wurtzite AlN in P63mc, carbon–oxygen defect pair (C_N–O_N), Cs geometry, charge q = 0 by HSE06 at r2SCAN's lattice => mean separation of the defect's carbon atom from 4 neighbouring aluminum atoms 1.893 Å, mean separation of the defect's oxygen atom from 3 neighbouring aluminum atoms 1.941 Å